Within DFT-PBEsol, Ir on Ge's site in zinc-blende GeSi (F-43m) (ordered model, neutral, 1 unpaired electron) (remark: from a small supercell, whose images affect the defect strongly) is found to have a distance from Ir to Si (the nearest Si) of 2.29 Å, a stretching force constant between Ir and Si (the nearest Si) of 11.8 eV/Å², a distance from Ir to Si (the 2nd to 4th nearest Si) of 2.30 Å and a stretching force constant between Ir and Si (the 2nd to 4th nearest Si) of 10.7 eV/Å².